| formula | space group | functional | result |
|---|---|---|---|
| LaPdGe | I4_1md, no. 109 | r²SCAN | unscreened Drude plasma energy 3.09 eV; lowest of the three principal unscreened plasma energies 2.54 eV; lowest volume plasmon energy E_p 12.16 eV; −Re(ε)/Im(ε) at a wavelength of 633 nm 0.36; solar absorptance at zero transmittance 46 %; daylight transmittance of a 10 nm film 44 % |
| MgPtAg | C2/m, no. 12 | r²SCAN | unscreened Drude plasma energy 6.77 eV; lowest of the three principal unscreened plasma energies 6.62 eV; −Re(ε)/Im(ε) at a wavelength of 633 nm 0.68; solar absorptance at zero transmittance 30 %; daylight transmittance of a 10 nm film 31 %; hyperbolic bandwidth 0.00 eV |
| Mg3PtN | Pm-3m, no. 221 | r²SCAN | unscreened Drude plasma energy 5.31 eV; lowest volume plasmon energy E_p 6.96 eV; solar absorptance at zero transmittance 46 %; daylight transmittance of a 10 nm film 22 %; ⟨ε_2^inter⟩ (800–2500 nm) 6.7 |
| Mg4Ag2Zn | R-3m, no. 166 | r²SCAN | unscreened Drude plasma energy 6.74 eV; lowest of the three principal unscreened plasma energies 6.32 eV; lowest volume plasmon energy E_p 9.61 eV; −Re(ε)/Im(ε) at a wavelength of 633 nm 0.66; solar absorptance at zero transmittance 20 %; daylight transmittance of a 10 nm film 18 % |
| Mg3In2Ga | Cmmm, no. 65 | r²SCAN | unscreened Drude plasma energy 9.09 eV; lowest of the three principal unscreened plasma energies 8.41 eV; lowest volume plasmon energy E_p 11.97 eV; −Re(ε)/Im(ε) at a wavelength of 633 nm 0.57; solar absorptance at zero transmittance 17 %; daylight transmittance of a 10 nm film 12 % |
| Sc6MnGa2 | P-62m, no. 189 | r²SCAN | unscreened Drude plasma energy 2.69 eV; lowest of the three principal unscreened plasma energies 1.18 eV; lowest volume plasmon energy E_p 13.85 eV; −Re(ε)/Im(ε) at a wavelength of 633 nm 0.01; solar absorptance at zero transmittance 48 %; daylight transmittance of a 10 nm film 36 % |
| Sr2Pd5Ga4 | Fmmm, no. 69 | r²SCAN | unscreened Drude plasma energy 3.46 eV; lowest of the three principal unscreened plasma energies 2.66 eV; lowest volume plasmon energy E_p 12.15 eV; −Re(ε)/Im(ε) at a wavelength of 633 nm 0.63; solar absorptance at zero transmittance 38 %; daylight transmittance of a 10 nm film 41 % |
| Zr2Ni3Si4 | Cmce | r²SCAN | unscreened Drude plasma energy 3.08 eV; lowest of the three principal unscreened plasma energies 2.39 eV; lowest volume plasmon energy E_p 19.37 eV; solar absorptance at zero transmittance 47 %; daylight transmittance of a 10 nm film 26 %; hyperbolic bandwidth 0.00 eV |
| ZrPdIn2 | Cmcm | r²SCAN | unscreened Drude plasma energy 3.43 eV; lowest of the three principal unscreened plasma energies 2.90 eV; lowest volume plasmon energy E_p 12.82 eV; solar absorptance at zero transmittance 47 %; daylight transmittance of a 10 nm film 25 %; hyperbolic bandwidth 0.00 eV |
| TaWIr6 | P4/mmm, no. 123 | r²SCAN | unscreened Drude plasma energy 5.53 eV; lowest volume plasmon energy E_p 14.35 eV; solar absorptance at zero transmittance 39 %; daylight transmittance of a 10 nm film 9 %; hyperbolic bandwidth 0.00 eV; ⟨ε_2^inter⟩ (800–2500 nm) 29 |
| V5CoIr4 | P4/mmm | r²SCAN | unscreened Drude plasma energy 5.13 eV; lowest of the three principal unscreened plasma energies 2.88 eV; lowest volume plasmon energy E_p 12.87 eV; solar absorptance at zero transmittance 38 %; daylight transmittance of a 10 nm film 12 %; hyperbolic bandwidth 0.00 eV |
| Y2ZnGa3 | P3m1, no. 156 | r²SCAN | unscreened Drude plasma energy 4.19 eV; lowest of the three principal unscreened plasma energies 4.13 eV; lowest volume plasmon energy E_p 14.07 eV; solar absorptance at zero transmittance 45 %; daylight transmittance of a 10 nm film 23 %; hyperbolic bandwidth 0.00 eV |